DFT results

| Compound | Symmetry | Method | mL(Mn) with the spin axis along [−0.37 0.09 1] [μB] | mL(Mn) with the spin axis along [1 −0.61 0.52] [μB] |
|---|---|---|---|---|
| SrMn(PO4)2 | C2/m, No. 12 | r²SCAN+SOC | -0.016 | -0.016 |